DFT results

Q: What does r²SCAN give for Sr2TiO3 (Immm)?
A: The theoretical band gap Eg is 0.0 eV.

Q: What does r²SCAN give for Ag3Ru4Te8Cl3 (Pmn21)?
A: The atomic volume is 23 Å³ per atom.

Task: estimate the r²SCAN result for Ni6Fe3S8 (R3m) (remark: the magnetic order is undecided).
Answer: max. atomic moment 2.92 Bohr magnetons, saturation magnetization 0.05 T and abs(P(EF)) 37 %

Task: estimate the HSE06 result for ZnBeS2 (I-42d).
Answer: atomic volume 17 Å³ per atom

Task: estimate the Boltzmann equation in r2SCAN+rVV10, with S's mass set to 16 result for 3R-MoS2 (R3m) (temperature: 300, mass of: S, mass: 16.0).
Answer: share of κ_lat due to interband phonon tunnelling at 300 K (r2SCAN, Boltzmann equation, mass substitution on one element) 0.03 %, r2SCAN BTE 4ph share of heat-carrying phonon scattering at T = 300 K with mass substitution on one element 2.2 %, mean free path above which phonons carry half of the heat at 300 K (Boltzmann transport equation, r²SCAN, altered mass for one element) 193.6 nm, κL along a at 300 K (BTE, r2SCAN, one element's mass modified) 145.18 W/(m·K), r2SCAN lattice thermal conductivity κ_lat in the b direction at 300 K from the Boltzmann transport equation with one element's mass altered 145.18 W/(m·K) and lattice thermal conductivity along the c axis at 300 K (BTE, r2SCAN, one element's mass modified) 3.08 W/(m·K)

Q: What does HSE06 give for In3O3F2 (C2/m)?
A: The theoretical band gap Eg is 2.8 eV.

Q: What does r²SCAN give for CoSe (F-43m)?
A: The net spin moment is 0.0 μB/atom.

Q: What does r2SCAN+U give for Ti2V4O9 (P-3c1)?
A: The net spin moment is 0.0 μB/atom.

Task: estimate the r2SCAN+U result for Lu2Cu3FeO6 (C2/m).
Answer: elastic shear modulus 41 GPa and Young's modulus E 113 GPa

Q: What does strained cells' stresses (r2SCAN+rVV10) give for rhombohedral Bi2Te3 (R-3m) (temperature: 300, bands: hse06, carriers: electrons, doping: 19)?
A: The longitudinal elastic modulus (AMSET input) is 54 GPa.

Q: What does isotropic Eliashberg theory in r2SCAN give for BaCuGe (P63/mmc) (spin-orbit: if heavy)?
A: The r2SCAN-based isotropic Migdal–Eliashberg critical temperature corrected for spin-orbit interaction where applicable is 0.5 K.

Task: estimate the r2SCAN, from the optical spectrum result for MgSc4Ti11N17 (P1) (wavelength: 633, thickness: 10).
Answer: free-carrier plasma frequency ωp 2.86 eV

Task: estimate the Boltzmann equation in the hybrid HSE06 result for TlSr2LaHf2Zr2O12 (P1) (temperature: 300).
Answer: HSE06-BTE ⟨κl⟩ at 300 K 2.11 W/(m·K), smallest eigenvalue of κ_lat (HSE06, phonon BTE, T = 300 K) 2.01 W/(m·K), ratio of maximum to minimum directional lattice thermal conductivity at 300 K from the Boltzmann transport equation with HSE06 1.11, HSE06 average phonon linewidth-to-frequency ratio at 300 K 3.6 % and wave-like tunneling fraction of κL at 300 K from the Boltzmann transport equation with HSE06 26.07 %

Q: What does r2SCAN+rVV10 give for Er2GaSi (Pmc21)?
A: The maximum plasma frequency is 4.73 eV and the plasma frequency anisotropy ωp,max/ωp,mid is 2.0.

Task: estimate the r2SCAN+rVV10 result for Cu3ZnPo4 (I-42m).
Answer: ΔR between polarizations at 633 nm 8 points

Q: What does r²SCAN give for Ga3O3(BO3) (P63/m)?
A: The atomic volume is 10 Å³ per atom.

Task: estimate the r²SCAN result for the (212) surface of CoZnInGa (P42nm) (no spin).
Answer: surface energy per unit area 1.2 J/m^2

Task: estimate the r2SCAN+rVV10 result for HgWS2 (P-3m1).
Answer: net spin moment 0.0 μB/atom

Task: estimate the r²SCAN result for 4H-Ge.
Answer: LTC in the direction of easiest heat flow at 300 K from the phonon Boltzmann equation at the r2SCAN level 46.42 W/(m·K) and lattice thermal conductivity enhancement on isotopic purification at 300 K (r2SCAN) 13.1 %

In the lab, MgO (Fm-3m) shows a thermal conductivity of 36 W/(m K) (approximate value) and a thermal conductivity of 36 W/(m K) (cubic).
Q: What does Boltzmann equation in PET-OMat, on a structure that the potential relaxed and DFT didn't give for MgO (Fm-3m) (temperature: 300, grain: 20)?
A: The ratio of coherences' conductivity κC to total lattice thermal conductivity at 300 K (Boltzmann equation, machine-learned force field) is 0.60 %, the MLIP-BTE ratio of four-phonon to total scattering for heat-conducting modes at T = 300 K is 12.4 %, the κ-weighted median phonon MFP (MLIP, BTE, 300 K) is 34.6 nm, the κL along a at 300 K (MLIP, BTE) is 44.43 W/(m·K), the MLIP-based phonon thermal conductivity in the b direction at 300 K from Boltzmann transport theory is 44.43 W/(m·K) and the κL along c at 300 K (MLIP-BTE) is 44.43 W/(m·K).

Task: estimate the HSE06 result for GaAlGeSiAs2 (P3m1).
Answer: smallest vertical energy difference, up to 5 eV, between the electron band and the next band near the conduction band edge in HSE06 0.40 eV and HSE06-calculated limited DOS effective mass of electrons 1.36 mₑ

Q: What does HSE06 give for Nb2MoSiTe6 (Pnma)?
A: The theoretical min. direct gap is 0.90 eV.

Q: What does Boltzmann equation in PET-MAD, on a structure that the potential relaxed and DFT didn't give for Hg3MoO6 (R-3) (temperature: 300)?
A: The ratio of coherences' conductivity κC to total lattice thermal conductivity at 300 K (Boltzmann equation, machine-learned force field) is 21.25 %, the MLIP-BTE ratio of four-phonon to total scattering for heat-conducting modes at T = 300 K is 20.3 %, the κ-weighted median phonon MFP (MLIP, BTE, 300 K) is 3.8 nm, the κL along a at 300 K (MLIP, BTE) is 2.03 W/(m·K), the MLIP-based phonon thermal conductivity in the b direction at 300 K from Boltzmann transport theory is 2.03 W/(m·K) and the κL along c at 300 K (MLIP-BTE) is 1.63 W/(m·K).

Q: What does r²SCAN give for the (001) surface of stannite Ag2ZnSiSe4 (I-42m) (remark: may be polar)?
A: The surface energy per unit area is 1.0 J/m^2.